First-principles data

DFT-PBEsol predicts that Al2O6SrZr [R32] has a mean electron mass of 1.50 electron masses.
SCAN predicts that ordered Zr0.25Ti0.75O2 [P2] (+1.6% strain applied along the [001] axis) has a mean electron mass of 3.98 electron masses.
r2SCAN+rVV10 gives Lu3TaO7 [C2221] a mean electron mass of 1.34 electron masses.
DFT-PBE gives H2MoO6Pb [R-3] a mean electron mass of 0.68 electron masses.
DFT-r2SCAN predicts that δ-gallium(II) selenide [P6_3mc] (+0.5% strain applied along the [11-20] axis) has a mean electron mass of 0.14 electron masses. When unstrained GaSe (phase not stated) is measured, the electron mass is 0.5 m_e (in the basal plane).
DFT-r2SCAN gives cubic cesium germanium tribromide a mean electron mass of 0.13 electron masses.
DFT-PBE gives Cs4HgCdTe2 [R-3m] (+2% biaxial strain in the (0001) plane, other dimensions held) (remark: doubtful: the k-points may have missed a band edge, or a crossing of bands) a mean electron mass of 0.35 electron masses.
PBE+D3 predicts that AlBNAs [P-6m2] (-0.5% biaxial strain in the (0001) plane) has a mean electron mass of 0.24 electron masses.